DFT results

LDA run on TiNb₄ (I4/m) finished: density of states N(E) averaged over approximately E_F ± 0.2 eV = 1.620 states/eV per atom
OFR2 run on CoMoIrRh (Pmmm) finished: density of states N(E) averaged over approximately E_F ± 0.2 eV = 1.002 states/eV per atom, average Fermi velocity = 3.144 10⁵ m/s
TM run on Hf₂VRu (P4/mmm), same cell size and shape as Hf₂TaRu finished: density of states N(E) averaged over approximately E_F ± 0.2 eV = 1.271 states/eV per atom, average Fermi velocity = 3.167 10⁵ m/s
WC run on SrScNi2Ga2 (P-3m1) finished: density of states N(E) averaged over approximately E_F ± 0.2 eV = 0.849 states/eV per atom
r2SCAN run on Zr2W2N3 (C2/m), +1.6% uniaxial strain along [100], other dimensions held finished: density of states N(E) averaged over approximately E_F ± 0.2 eV = 0.242 states/eV per atom, strain energy = 4.245 meV atom⁻¹, longitudinal stress in uniaxial tension (+) or compression (−) = 6.591 GPa
PBEsol run on Mn₂IrCo₂PtAl₂ (P4̄m2) finished: density of states N(E) averaged over approximately E_F ± 0.2 eV = 0.350 states/eV per atom, spin polarization ratio near the Fermi energy = 94.13 %, modulus of rigidity (Hill average) = 90.96 GPa, Hill-averaged Young's modulus = 239.4 GPa, elastic stiffness constant C11 = 372.8 GPa, elastic stiffness constant C12 = 93.70 GPa
PBEsol run on Fe₂MnPd (Fm3̄m) finished: density of states N(E) averaged over approximately E_F ± 0.2 eV = 1.445 states/eV per atom, average Fermi velocity = 1.816 10⁵ m/s, spin polarization ratio near the Fermi energy = -5.00 %, modulus of rigidity (Hill average) = 63.55 GPa, Hill-averaged Young's modulus = 167.4 GPa, elastic stiffness constant C11 = 202.7 GPa
OFR2 run on CsCl-type CoSi, [111] axis strained by +1%, remaining dimensions unchanged finished: density of states N(E) averaged over approximately E_F ± 0.2 eV = 0.778 states/eV per atom, average Fermi velocity = 2.338 10⁵ m/s, spin polarization ratio near the Fermi energy = -67.12 %, maximum local spin moment = 0.718 μB, strain energy = 0.744 meV atom⁻¹, longitudinal stress in uniaxial tension (+) or compression (−) = 3.212 GPa
HSE06 run on Rh₄Zn₃Sb (I4/mmm) finished: density of states N(E) averaged over approximately E_F ± 0.2 eV = 0.133 states/eV per atom
r2SCAN run on VRe (Imma), same cell size and shape as VCr finished: density of states N(E) averaged over approximately E_F ± 0.2 eV = 0.453 states/eV per atom, average Fermi velocity = 6.910 10⁵ m/s, modulus of rigidity (Hill average) = 214.0 GPa, Hill-averaged Young's modulus = 560.5 GPa, ν (Hill average) = 0.310, polycrystalline longitudinal sound velocity = 6.929 km/s
LDA run on Ru₂AgCu₅ (P3m1) finished: density of states N(E) averaged over approximately E_F ± 0.2 eV = 0.785 states/eV per atom
HSEsol+SOC run on Nb3Mo3PbGe (R3), +3% uniaxial strain along [0001], other dimensions held finished: density of states N(E) averaged over approximately E_F ± 0.2 eV = 0.348 states/eV per atom
HSE03 run on Mn₂Ir₂Co₂GaSi (P4̄m2) finished: density of states N(E) averaged over approximately E_F ± 0.2 eV = 0.260 states/eV per atom, spin polarization ratio near the Fermi energy = 9.12 %, maximum local spin moment = 3.778 μB
PBEsol+SOC run on MnCoNi₄ (Pmmm) finished: density of states N(E) averaged over approximately E_F ± 0.2 eV = 1.355 states/eV per atom, maximum local spin moment = 2.286 μB, maximum on-site orbital magnetic moment (absolute value) = 0.057 μB
r2SCAN run on CoSi₂ (P6/mmm) finished: density of states N(E) averaged over approximately E_F ± 0.2 eV = 0.883 states/eV per atom, average Fermi velocity = 3.942 10⁵ m/s, ΔE relative to I4/mcm = 711.4 meV atom⁻¹
AM05 run on NaLaNb₂O₆ (P4/mmm) finished: density of states N(E) averaged over approximately E_F ± 0.2 eV = 0.285 states/eV per atom
PBEsol run on Nb6NiAg (Pm-3) finished: density of states N(E) averaged over approximately E_F ± 0.2 eV = 1.253 states/eV per atom, modulus of rigidity (Hill average) = 76.51 GPa, Hill-averaged Young's modulus = 202.2 GPa, elastic stiffness constant C11 = 349.3 GPa, elastic stiffness constant C12 = 108.6 GPa, elastic stiffness constant C44 = 56.03 GPa
PBEsol run on CrPt₇ (I4/mmm), uniaxially strained by +1.5% along [001] finished: density of states N(E) averaged over approximately E_F ± 0.2 eV = 1.359 states/eV per atom, spin polarization ratio near the Fermi energy = 33.88 %, maximum local spin moment = 2.427 μB, longitudinal stress in uniaxial tension (+) or compression (−) = 3.329 GPa
vdW-DF-cx run on Na4IrS4 (C2/m) (remark: not the ground state) finished: density of states N(E) averaged over approximately E_F ± 0.2 eV = 1.251 states/eV per atom, maximum local spin moment = 0.000 μB
PBEsol run on Cr₄Cu₂CN (Pmm2), uniaxially strained by -0.75% along [001] finished: density of states N(E) averaged over approximately E_F ± 0.2 eV = 0.721 states/eV per atom, maximum local spin moment = 0.642 μB, strain energy = 0.672 meV atom⁻¹, longitudinal stress in uniaxial tension (+) or compression (−) = -2.950 GPa
HSE06 run on Ag4CuIn3 (P3m1), +1.6% biaxial strain in the (11-20) plane finished: density of states N(E) averaged over approximately E_F ± 0.2 eV = 0.233 states/eV per atom
PBEsol+SOC run on PuSb (P4/mmm) finished: density of states N(E) averaged over approximately E_F ± 0.2 eV = 2.468 states/eV per atom, maximum local spin moment = 5.073 μB, maximum on-site orbital magnetic moment (absolute value) = 2.136 μB, ΔE relative to Pm3̄m = -0.35 meV atom⁻¹; vs observed: PuSb (Fm-3m): ordered moment = 0.63 μB (for Pu)
rMS-RPBEl run on MnMo₃Ga₄ (P4/mmm) (remark: not the ground state) finished: density of states N(E) averaged over approximately E_F ± 0.2 eV = 0.748 states/eV per atom, spin polarization ratio near the Fermi energy = -5.84 %, maximum local spin moment = 3.316 μB
r2SCAN run on Zr₂FeIr₂CoAl₂ (P4̄m2), uniaxially strained by +1.5% along [001] (remark: doubtful: the cells may be in different spin or electronic states, so their differences needn't come from the stated change) finished: density of states N(E) averaged over approximately E_F ± 0.2 eV = 0.282 states/eV per atom, spin polarization ratio near the Fermi energy = 3.19 %, maximum local spin moment = 1.403 μB, strain energy = 1.782 meV atom⁻¹, longitudinal stress in uniaxial tension (+) or compression (−) = 1.786 GPa
r2SCAN run on Pt₅Au (P6̄2m) finished: density of states N(E) averaged over approximately E_F ± 0.2 eV = 1.643 states/eV per atom
LDA run on NiRu (Pm-3m), on the lattice of NiFe finished: density of states N(E) averaged over approximately E_F ± 0.2 eV = 0.932 states/eV per atom, average Fermi velocity = 4.948 10⁵ m/s, maximum local spin moment = 0.000 μB
HSE06 run on WRu₃CoSi₅ (P4mm), (001) in-plane biaxial strain of -2.4% finished: density of states N(E) averaged over approximately E_F ± 0.2 eV = 0.359 states/eV per atom, strain energy = 25.12 meV atom⁻¹, average in-plane stress (tensile positive) = -13.77 GPa
HSE06 run on ordered In₀.₇₅Al₀.₂₅Sb (P2/m), [100]–[010] shear strain: +3.6% finished: density of states N(E) averaged over approximately E_F ± 0.2 eV = 0.484 states/eV per atom
LAK run on Y₂ZrN₃ (P3̄m1) finished: density of states N(E) averaged over approximately E_F ± 0.2 eV = 0.181 states/eV per atom
mBEEF run on WNiP (P-62m), -1.2% uniaxial strain along [0001] finished: density of states N(E) averaged over approximately E_F ± 0.2 eV = 0.677 states/eV per atom
MS-PBEl run on A15 V₃Au (Pm3̄n), uniaxially strained by -0.5% along [001] finished: density of states N(E) averaged over approximately E_F ± 0.2 eV = 1.573 states/eV per atom, strain energy = 0.341 meV atom⁻¹, longitudinal stress in uniaxial tension (+) or compression (−) = -1.303 GPa
vdW-DF-cx run on Ir₄Ag₃ (I4/mmm) finished: density of states N(E) averaged over approximately E_F ± 0.2 eV = 0.694 states/eV per atom